Crystal; Symmetry; System; Theory; Remark; Magnetization M [μB/atom]; expt.
Ni3S2; -; (10-11) surface slab, approx. thickness 8 Å, Cr instead of the outermost Ni; r²SCAN; doubtful; 0.53; -
CoS2; Pa-3; -; GGA-PBEsol; -; 0.27; saturation moment per atom = 0.28 μB (pyrite)